First-principles data

GGA-PBE predicts that Sm2Mn6Fe11C3 [R-3m] has a cell parameter a of 8.707 Å and a length of lattice vector c of 12.36 Å.
PBE+D3(BJ) gives TiS2 [P-3m1] (+3% biaxial strain in the (0001) plane) a strain energy Es of 15.44 meV/atom and an avg. in-plane stress (+ = tension) of 4.685 GPa.